[DFT-PBE] Pt5InAl [P4/mmm]: elastic constant C33 = 217.6 GPa, elastic constant C44 = 63.61 GPa, Poisson's ratio (Hill average) = 0.359, longitudinal speed of sound in a polycrystal = 4.002 km/s, transverse speed of sound in a polycrystal = 1.876 km/s, elastic Debye temperature = 246.0 K